DFT results

DFT (PBEsol) run on cubic rocksalt (B1) AlN with calcium and tantalum substituting 25% and 12.5% of the cations, respectively, stress-free, one quasi-random Al30Ca12Ta6N48 cell (remark: the same calculation in r2SCAN+rVV10 missed its lab check) finished: energy relative to the wurtzite phase = 124.8 meV per formula unit
HSE06 on r2SCAN+rVV10 geometries run on Gd-substituted Al0.75Sc0.25N in the zinc blende structure, with a Gd cation site fraction of 8.33%, stress-free, one quasi-random Al32Sc12Gd4N48 cell (remark: not checked against measurements) finished: energy relative to the wurtzite phase = 118.2 meV per formula unit
DFT (PBEsol) run on cubic rocksalt (B1) AlN with magnesium and hafnium substituting 8.33% and 8.33% of the cations, respectively, stress-free, one quasi-random Al40Mg4Hf4N48 cell (remark: the same calculation in r2SCAN+rVV10 missed its lab check) finished: energy relative to the wurtzite phase = 129.7 meV per formula unit
r2SCAN+rVV10 run on layered hexagonal (held flat) Ga0.75Sc0.25N with O on 6.25% of the anion sites and compensating vacancies on 2.08% of the cation sites, stress-free, one quasi-random Ga35Sc12N45O3 cell (remark: not checked against measurements) finished: energy relative to the wurtzite phase = 243.5 meV per formula unit
HSE06 on r2SCAN+rVV10 geometries run on rock salt GaN with Sc on 25% of the cation sites, stress-free, one quasi-random Ga36Sc12N48 cell (remark: the same calculation in r2SCAN+rVV10 missed its lab check) finished: energy relative to the wurtzite phase = 502.0 meV per formula unit
r2SCAN+rVV10 run on layered hexagonal (held flat) Al0.67Sc0.33N with Lu on 16.7% of the cation sites, stress-free, one quasi-random Al24Sc16Lu8N48 cell (remark: not checked against measurements) finished: energy relative to the wurtzite phase = 65.0 meV per formula unit
HSE06 on r2SCAN+rVV10 geometries run on layered hexagonal phase of Al0.67Sc0.33N with an indium cation fraction of 12.5%, constrained to stay flat, stress-free, one quasi-random Al26Sc16In6N48 cell (remark: not checked against measurements) finished: energy relative to the wurtzite phase = 111.6 meV per formula unit
HSE06 on r2SCAN+rVV10 geometries run on Sc-doped GaN in the planar-constrained layered hexagonal phase (50% cation substitution, dopants sequentially filling neighboring (0001) planes), stress-free, Ga24Sc24N48 cell (remark: not checked against measurements) finished: energy relative to the wurtzite phase = 97.9 meV per formula unit
r2SCAN meta-GGA run on Y-substituted Ga0.75Sc0.25N in the zinc blende structure, with an Y cation site fraction of 8.33%, stress-free, one quasi-random Ga32Sc12Y4N48 cell (remark: not checked against measurements) finished: energy relative to the wurtzite phase = 69.8 meV per formula unit
DFT-LDA run on zinc blende AlN with Ca on 8.33% of the cation sites and Ta on 4.17% of the cation sites, stress-free, one quasi-random Al42Ca4Ta2N48 cell (remark: not checked against measurements) finished: energy relative to the wurtzite phase = 100.6 meV per formula unit
DFT (PBEsol) run on Mg-Zr co-doped h-BN-like AlN (8.33% Mg, 8.33% Zr of cation sites), constrained to be planar, stress-free, one quasi-random Al40Mg4Zr4N48 cell (remark: not checked against measurements) finished: energy relative to the wurtzite phase = 116.7 meV per formula unit
HSE06 on r2SCAN+rVV10 geometries run on rock salt Al0.75Sc0.25N with Ge on 12.5% of the cation sites and compensating vacancies on 4.17% of the cation sites, stress-free, one quasi-random Al28Sc12Ge6N48 cell (remark: the same calculation in r2SCAN+rVV10 missed its lab check) finished: energy relative to the wurtzite phase = 198.7 meV per formula unit
HSE06 on r2SCAN+rVV10 geometries run on La-substituted AlN in the zinc blende structure, with a La cation site fraction of 25%, stress-free, one quasi-random Al36La12N48 cell (remark: not checked against measurements) finished: energy relative to the wurtzite phase = 159.7 meV per formula unit
DFT-LDA run on B-substituted AlN in the zinc blende structure, with a B cation site fraction of 8.33%, stress-free, one quasi-random Al44B4N48 cell (remark: not checked against measurements) finished: energy relative to the wurtzite phase = 33.0 meV per formula unit
r2SCAN meta-GGA run on Mg-Ti codoped zincblende Al0.67Sc0.33N with 2.08% and 2.08% of the cations replaced, respectively, stress-free, one quasi-random Al30Sc16TiMgN48 cell (remark: not checked against measurements) finished: energy relative to the wurtzite phase = 110.8 meV per formula unit
r2SCAN+rVV10 run on cubic rocksalt (B1) GaN with zinc and hafnium substituting 25% and 25% of the cations, respectively, stress-free, one quasi-random Ga24Zn12Hf12N48 cell (remark: this method missed its lab check) finished: energy relative to the wurtzite phase = 354.2 meV per formula unit
r2SCAN meta-GGA run on Zn-Nb co-doped h-BN-like GaN (33.3% Zn, 16.7% Nb of cation sites), constrained to be planar, stress-free, one quasi-random Ga24Zn16Nb8N48 cell (remark: not checked against measurements) finished: energy relative to the wurtzite phase = 220.4 meV per formula unit
DFT (PBEsol) run on zinc blende Al0.67Sc0.33N with Gd on 8.33% of the cation sites, stress-free, one quasi-random Al28Sc16Gd4N48 cell (remark: not checked against measurements) finished: energy relative to the wurtzite phase = 123.7 meV per formula unit
DFT (PBEsol) run on layered hexagonal phase of GaN with a lutetium cation fraction of 8.33%, constrained to stay flat, stress-free, one quasi-random Ga44Lu4N48 cell (remark: not checked against measurements) finished: energy relative to the wurtzite phase = 393.8 meV per formula unit
r2SCAN meta-GGA run on Mg-Ta codoped zincblende GaN with 25% and 12.5% of the cations replaced, respectively, stress-free, one quasi-random Ga30Mg12Ta6N48 cell (remark: not checked against measurements) finished: energy relative to the wurtzite phase = 62.0 meV per formula unit
r2SCAN meta-GGA run on layered hexagonal phase of GaN with a boron cation fraction of 12.5%, constrained to stay flat, stress-free, one quasi-random Ga42B6N48 cell (remark: not checked against measurements) finished: energy relative to the wurtzite phase = 404.4 meV per formula unit
r2SCAN+rVV10 run on cubic rocksalt (B1) GaN with calcium and zirconium substituting 8.33% and 8.33% of the cations, respectively, stress-free, one quasi-random Ga40Ca4Zr4N48 cell (remark: this method missed its lab check) finished: energy relative to the wurtzite phase = 599.1 meV per formula unit
HSE06 on r2SCAN+rVV10 geometries run on zinc blende Al0.83Sc0.17N with In on 8.33% of the cation sites, stress-free, one quasi-random Al36Sc8In4N48 cell (remark: not checked against measurements) finished: energy relative to the wurtzite phase = 67.7 meV per formula unit
r2SCAN meta-GGA run on zinc blende GaN with Yb on 4.17% of the cation sites, stress-free, one quasi-random Ga46Yb2N48 cell (remark: not checked against measurements) finished: energy relative to the wurtzite phase = 19.7 meV per formula unit